DFT results

B2 ScAg in Pm-3m / CHGNet 0.3.0 (machine-learned potential) / polycrystalline P-wave velocity 3.375 km s⁻¹ / polycrystalline transverse sound velocity 0.941 km s⁻¹ / θD^el 116.9 K